First-principles data

Task: estimate the DD-r²SCANH result for CsClF in I4/mmm, #139.
Answer: computed band gap 7.28 eV

Q: What does sX-LDA give for BaCaB₂O₅ in C2, #5?
A: The computed direct gap Eg,dir is 6.088 eV.

Task: estimate the rev-vdW-DF2 result for Ba2OsBiO6 in R-3 (+1.5% uniaxial strain along [1-100]) (remark: not the ground state).
Answer: largest single-site spin moment (m_max) 1.987 μ_B

Task: estimate the rVV10 result for Zr₃S₅Se in R3, #146.
Answer: cell volume per atom 23.6 Å³ per atom

Task: estimate the SOGGA11 result for NiPd₅GeSi₂ in Amm2, #38.
Answer: formation energy -0.59 eV/atom

Q: What does TM give for HfIrSi₂ in Pmn2₁, #31?
A: The near-Fermi-level density of states (DOS, window half-width ≈ 0.2 eV) is 0.399 states/eV per atom.

Q: What does HSE06 give for Nb₃C₂ in R3m, #160 (fixed Zr₃C₂ cell)?
A: The near-Fermi-level density of states (DOS, window half-width ≈ 0.2 eV) is 0.454 states/eV per atom.

Task: estimate the PET-OMat-S (machine-learned potential) result for Au₂SnSb in R-3m, #166 (remark: doubtful: it relaxed to a cell whose proportions differ from the given one's by over 8%).
Answer: lowest optical phonon frequency at Γ (imaginary shown as negative) 68.74 cm^-1

Task: estimate the GGA-PBEsol result for GaAl₅N₅P in P3m1, #156 (+1% (0001) biaxial strain) (remark: doubtful).
Answer: room-temperature resistivity 254.7 μΩ-cm

Task: estimate the HSE06 result for K2CaHfS4 in P2/m.
Answer: computed band gap 2.26 eV

Q: What does r²SCAN give for Nb₂GaC MAX phase (+1.2% (11-20) biaxial strain)?
A: The lowest optical phonon frequency at Γ (imaginary shown as negative) is 79.48 cm^-1.

Task: estimate the optB88-vdW result for W₄Se₃STe₄ in Pm, #6.
Answer: computed band gap 0.46 eV

Q: What does GGA-PBEsol give for Pb2Ge3C in Cm?
A: The formation energy is 0.59 eV/atom.

Q: What does AM05 give for PbVO₂H in P4/mmm, #123 (fixed BaVO₂H cell)?
A: The computed band gap is 0.00 eV.

Task: estimate the EAM (force field) result for TaCoAl₅ in P4/mmm, #123 (remark: doubtful: it relaxed to a cell whose proportions differ from the given one's by over 8%; without LO-TO splitting).
Answer: maximum zone-center phonon frequency (no LO-TO splitting) 307 cm^-1

Task: estimate the PBE0 result for Cd₃SeTe₂ in I-4m2, #119.
Answer: computed band gap 1.95 eV

Task: estimate the SevenNet-0 (machine-learned potential) result for HfPt5Al in P4/mmm.
Answer: incompressibility 197 GPa

Task: estimate the GGA-PBEsol result for Ba₂InRh₃O₈ in R3m, #160.
Answer: incompressibility 122 GPa

Task: estimate the r²SCAN result for HfNi2Si2 in I4/mmm (at 15 GPa) (remark: without LO-TO splitting).
Answer: maximum zone-center phonon frequency (no LO-TO splitting) 580 cm^-1

Q: What does rev-vdW-DF2 give for Hf₃S₅Te in P3m1, #156 (remark: doubtful: it includes the strain energy of another functional's geometry)?
A: The formation energy is -1.56 eV/atom.

Task: estimate the PET-OMat-S (machine-learned potential) result for MgHfZn in I4mm, #107.
Answer: formation energy -0.07 eV/atom

Q: What does HISS give for Er₂Ni₂Al in Immm, #71?
A: The cell volume per atom is 18.2 Å³ per atom.

Q: What does r²SCAN give for Ba₂Ni₂Pt in P-3m1, #164?
A: The near-Fermi-level density of states (DOS, window half-width ≈ 0.4 eV) is 0.797 states/eV per atom, the highest Γ-point phonon frequency of the simulation cell is 197.8 cm^-1 and the mixing energy relative to Ba₂Ni₃ and Ba₂Pt₃ in the P-3m1 structure is -83.51 meV/atom.

Q: What does GGA-PBEsol give for SiGeS₂Se₂ in P1, #1?
A: The cell volume per atom is 24.5 Å³ per atom.

Q: What does revTPSS give for Na₂GeCl₄ in Cmmm, #65 (remark: doubtful)?
A: The harmonic mean of the directional hole effective masses is 2.139 m_0.

Task: estimate the PET-OMAD-S+D3(BJ) (machine-learned potential) result for Al₃P₂As in I-4m2, #119 (+3% (001) biaxial strain).
Answer: strain energy per atom 12.11 meV/atom and mean biaxial stress (tension positive) 3.091 GPa

Q: What does M05-2X give for Mg₃SnSe₄ in Cmmm, #65?
A: The computed band gap is 3.16 eV.

Q: What does HSE06 give for half-Heusler NbIrGe?
A: The computed band gap is 1.35 eV.

Task: estimate the r²SCAN result for W3NbC4 in Cmm2.
Answer: electron-phonon mass enhancement parameter λ 0.360 and 300 K electron mean free path 8.300 nm

Q: What does AM05 give for Zr₂TiAu in P4/mmm, #123?
A: The near-Fermi-level density of states (DOS, window half-width ≈ 0.2 eV) is 0.880 states/eV per atom and the average vF is 2.593 10⁵ m/s.

Task: estimate the r²SCAN+rVV10 result for In2ZrF6 in P-3m1 (-2.4% biaxial strain in the (0001) plane).
Answer: cell volume per atom 17.1 Å³ per atom

Q: What does r²SCAN give for YAgO₂ in P6₃/mmc, #194 (pressurized to 4 GPa)?
A: The lowest optical phonon frequency at Γ (imaginary shown as negative) is 20.07 cm^-1, the ⟨ε∞⟩ is 4.671, the long-wavelength index of refraction (isotropic average) is 2.161 and the birefringence Δn (ne − no) is -0.073.